- the second transition state in the aqueous cleavage of the Si-O bond of Si(CH3)2(OH)-OSi(OH)3 (a cluster model of a low-k organosilicate) by water (helped by NH3), 3 further explicit waters, etchant at 1 mol/L, associative path; at this point: Si-O breaks: B3LYP-D4/C-PCM Si-O distance (bond to the leaving group) 2.280 Å, magnitude of the imaginary frequency 114 cm-1
- second transition state in the aqueous cleavage of the Si-O bond of Si(OSiH3)(CH3)2-OSiH3 (a cluster model of a low-k organosilicate) by F⁻, 3 further explicit waters, etchant at 1 mol/L, associative path; at this point: Si-O breaks: B3LYP-D4/C-PCM Si-O distance (bond to the leaving group) 2.370 Å, magnitude of the imaginary frequency 123 cm-1
- second TS of aqueous Si–O bond scission by the H3PO4/H3O⁺ pair in Si(OSiH3)3-OSiH3 (a molecular model of SiO2), 3 further explicit waters, etchant at 1 mol/L, its parts already together, associative path; at this point: Si-O breaks: B3LYP-D4/C-PCM Si-O distance (bond to the leaving group) 2.206 Å, magnitude of the imaginary frequency 87 cm-1
- second intermediate in the aqueous cleavage of the Si-O bond of Si(NH2)3-OSiH3 (a cluster model of silicon oxynitride) by water (helped by NH3), 3 further explicit waters, etchant at 1 mol/L, associative path; at this point: adduct: B3LYP-D4/C-PCM Si-O distance (bond to the leaving group) 1.732 Å
- intermediate in the aqueous cleavage of the Si-O bond of Si(OSiH3)3-OSiH3 (a cluster model of SiO2) by F⁻ with NH4⁺, 3 further explicit waters, etchant at 1 mol/L, its parts already together, associative path; at this point: adduct: B3LYP-D4/C-PCM Si-O distance (bond to the leaving group) 1.761 Å, Si-F distance (new bond) 1.741 Å, angle between the new bond and the bond to the leaving group 179 degrees
- transition state in the aqueous cleavage of the Si-O bond of Si(OSiH3)(CH3)2-OSiH3 (a cluster model of a low-k organosilicate) by two HF, 3 further explicit waters, etchant at 1 mol/L, its parts already together, direct path with no adduct; at this point: Si-F forms, Si-O breaks and 5 H transfers: B3LYP-D4/C-PCM Si-O distance (bond to the leaving group) 1.870 Å, magnitude of the imaginary frequency 488 cm-1, Si-F distance (forming bond) 1.870 Å, angle between the forming bond and the bond to the leaving group 175 degrees